PBEsol ΔSCF on r2SCAN+rVV10 geometries predicts that a C atom (in C2H5Al; bonded to 2 H and Al) of the adsorbed product of the step O-AlMe2* + H → O-AlMe(CH2)* + H2 (earlier: AlMe3 monomer binds at O-H and loses Me as CH4) on SiO₂(101) (α-cristobalite, single SiOH: 4.9 nm⁻²) (adsorbate coverage of 0.61 per nm²) (remark: not checked against measurements; the product may have lower forms; less sure, as electrons probably drifted into a level that the hole pulls down; about the mean of a spin-split line) has a core-level C 1s binding-energy shift (relative to C bonded to 3 H and Al in gaseous AlMe3) of 0.48 eV.
PBEsol ΔSCF on r2SCAN+rVV10 geometries predicts that a C atom (in C12H30HfN3; bonded to 2 H, N, C and Hf) of the adsorbed product of the step O-H* + Hf(NEt2)4 → O-Hf(NEt2)3* + HNEt2 on hydroxylated (1̄11) surface of monoclinic HfO₂ with 2.3 terminal and 2.3 bridging OH groups per nm² (adsorbate coverage of 0.76 per nm²) (remark: not checked against measurements; the product may have lower forms) has a core-level C 1s binding-energy shift (relative to C bonded to 2 H, N and C in gaseous Hf(NEt2)4) of 0.04 eV.
RPBE ΔSCF on r2SCAN+rVV10 geometries predicts that a C atom (bonded to H, 2 C and Ru; one of 9 alike) of intact adsorbed RuCp2 on O(2×2)/Ru(0001) surface with hcp-site O at 1/4 ML coverage (adsorbate coverage of 0.99 per nm²) (remark: not checked against measurements; the hole is probably overscreened in this small cell; a charge-transfer final state, so the main line may lie higher) has a core-level C 1s binding-energy shift (relative to C bonded to H, 2 C and Ru in gaseous RuCp2, after adding the adsorbate-free surface's work function) of -0.10 eV.
PBEsol ΔSCF on r2SCAN+rVV10 geometries predicts that a C atom (in C7H6O; bonded to H, O and C, and to N of the surface) of reacted benzaldehyde (inserted into a surface Si-N bond) on amorphous Si3N4 with 4.3 NH2 and 4.3 NH per nm² (coverage 0.86 per nm²) (remark: not checked against measurements; one small patch, and a learned potential made the glass; the surface is metastable, as it has a lower form; other products may be lower) has a core-level C 1s binding-energy shift (relative to C bonded to H, O and C in gaseous benzaldehyde) of -1.14 eV.
HSE06 ΔSCF on r2SCAN+rVV10 geometries gives a C atom (in C9H24HfN3; bonded to 3 H and C; one of 3 alike) of the adsorbed product of the step Hf(NEtMe)4 → Hf(NEtMe)3* + NEtMe* on clean m-ZrO₂(1̄11) (adsorbate coverage of 0.75 per nm²) (remark: not checked against measurements; the product may have lower forms) a core-level C 1s binding-energy shift (relative to C bonded to 3 H and C in gaseous Hf(NEtMe)4) of -0.15 eV.
PBEsol ΔSCF on r2SCAN+rVV10 geometries gives a C atom (bonded to 3 H and C; C-C 1.52 Å; 3.0 Å above the adsorbate-free surface's top heavy atom) of intact adsorbed AlEt3 on pristine iridium (111) substrate (adsorbate coverage of 0.98 per nm²) (remark: not checked against measurements; partly dissociated, with a bond stretched by over 18%) a core-level C 1s binding-energy shift (relative to C bonded to 3 H and C in gaseous AlEt3, after adding the adsorbate-free surface's work function) of -0.70 eV.
RPBE ΔSCF on r2SCAN+rVV10 geometries predicts that a C atom (in C6H6N; bonded to H and 2 C, and to Mo of the surface; C-C 1.43 to 1.46 Å, C-surface Mo 2.25 Å; one of 2 alike) of the adsorbed product of the step aniline → NHPh* + H* (aniline dissociates at a bond to H) on pristine molybdenum (110) substrate (adsorbate coverage of 0.89 per nm²) (remark: not checked against measurements; the product may have lower forms) has a core-level C 1s binding-energy shift (relative to C bonded to H and 2 C in gaseous aniline, 1.39 and 1.40 Å from its heavy neighbours, after adding the adsorbate-free surface's work function) of -1.37 eV.
r2SCAN ΔSCF gives the carbon–germanium complex (C_O–Ge_Al) in sapphire (Al₂O₃) (charge -1, atom: C with 1 Ge at 1.78 Å and 3 Al at 1.86 to 1.93 Å, part of the defect) (remark: such values missed their lab check; less sure, as charge may have moved towards the hole) a core-level C 1s binding-energy shift (relative to C on Al's site at charge +1) of -12.48 eV and a final-state (screening) part of the C 1s shift (relative to C on Al's site at charge +1) of -0.78 eV.
RPBE ΔSCF on r2SCAN+rVV10 geometries gives a C atom (in C6H18N3Si; bonded to 3 H and N; one of 6 alike) of reacted SiH(NMe2)3 (split into C6H18N3Si (on Al and Ni) and H (on Ni)) on NiAl(110) (clean surface) (adsorbate coverage of 1.08 per nm²) (remark: not checked against measurements; other products may be lower; the hole is probably overscreened in this small cell) a core-level C 1s binding-energy shift (relative to C bonded to 3 H and N in gaseous SiH(NMe2)3, after adding the adsorbate-free surface's work function) of -0.58 eV.
r2SCAN ΔSCF on r2SCAN+rVV10 geometries predicts that a C atom (in C2H6ClSi; bonded to 3 H and Si; one of 2 alike) of reacted SiMe2Cl2 (split into C2H6ClSi (on Co) and Cl (on Co and Si)) on clean CoSi₂(111) with the surface stacking sequence Si/Co/Si (adsorbate coverage of 0.91 per nm²) (remark: not checked against measurements; other products may be lower) has a core-level C 1s binding-energy shift (relative to C bonded to 3 H and Si in gaseous SiMe2Cl2, after adding the adsorbate-free surface's work function) of -2.19 eV, an initial-state part of the C 1s shift (relative to C bonded to 3 H and Si in gaseous SiMe2Cl2, after adding the adsorbate-free surface's work function) of -0.06 eV and a final-state (screening) part of the C 1s shift (relative to C bonded to 3 H and Si in gaseous SiMe2Cl2, after adding the adsorbate-free surface's work function) of -2.13 eV.
PBEsol ΔSCF on r2SCAN+rVV10 geometries predicts that a C atom (bonded to O and Mo; one of 4 alike) of intact adsorbed Mo(CO)6 on distorted cubic TaN(100) without adsorbates (adsorbate coverage of 0.65 per nm²) (remark: not checked against measurements; the thin slab distorts; the surface is metastable, as it has a lower form; the slab is probably too thin, so it may be 0.4 eV off) has a core-level C 1s binding-energy shift (relative to C bonded to O and Mo in gaseous hexacarbonylmolybdenum, after adding the adsorbate-free surface's work function) of -3.71 eV.
HSE06 ΔSCF on r2SCAN+rVV10 geometries gives a C atom (in C2H5S, which has no bond to the surface; bonded to 3 H and C) of the adsorbed product of the step OH* + EtSH → SEt* + H2O on hydroxylated MgO(111) surface with 13.1 bridging OH groups per nm² (adsorbate coverage of 1.09 per nm²) (remark: not checked against measurements; the product may have lower forms) a core-level C 1s binding-energy shift (relative to C bonded to 3 H and C in gaseous EtSH) of -2.69 eV.
r2SCAN ΔSCF on r2SCAN+rVV10 geometries gives a C atom (in C2H6In; bonded to 3 H and In; one of 2 alike) of reacted InMe3 (split into C2H6In (on As) and CH3 (on Ga)) on GaAs(110) (clean surface) (adsorbate coverage of 0.74 per nm²) (remark: not checked against measurements; other products may be lower) a core-level C 1s binding-energy shift (relative to C bonded to 3 H and In in gaseous InMe3) of -0.77 eV, an initial-state part of the C 1s shift (relative to C bonded to 3 H and In in gaseous InMe3) of 1.11 eV and a final-state (screening) part of the C 1s shift (relative to C bonded to 3 H and In in gaseous InMe3) of -1.88 eV.
HSE06 ΔSCF on r2SCAN+rVV10 geometries predicts that a C atom (in C4H10AlO; bonded to 3 H and C; one of 2 alike) of the adsorbed product of the step Si-H* + AlMe2(OiPr) → Si-AlMe(OiPr)* + CH4 on H/Si(100)-(2×1) (1 ML, one H per dimer atom) (adsorbate coverage of 0.85 per nm²) (remark: not checked against measurements; the product may have lower forms) has a core-level C 1s binding-energy shift (relative to C bonded to 3 H and C in gaseous AlMe2(OiPr)) of -1.01 eV.
r2SCAN ΔSCF gives the carbon–oxygen complex (Cᵢ–Oᵢ) in 4H-SiC (4H polytype, charge +2, on the C site with 4 Si at 1.88 to 1.90 Å, atom: C with 2 C at 1.39 to 1.43 Å and 1 Si at 1.75 Å, part of the defect) (remark: such values missed their lab check) a core-level C 1s binding-energy shift (relative to the mean over C's sites in the perfect crystal) of 2.25 eV, an initial-state part of the C 1s shift (relative to the mean over C's sites in the perfect crystal) of 2.64 eV and a final-state (screening) part of the C 1s shift (relative to the mean over C's sites in the perfect crystal) of -0.39 eV.
PBEsol ΔSCF on r2SCAN geometries predicts that the boron–boron complex (B_C–B_C) in cubic diamond (C) (charge 0, atom: C with 1 B at 1.53 Å and 3 C at 1.53 to 1.57 Å, 1.5 Å from the defect) (remark: such values missed their lab check) has a core-level C 1s binding-energy shift (relative to the perfect crystal) of -0.95 eV.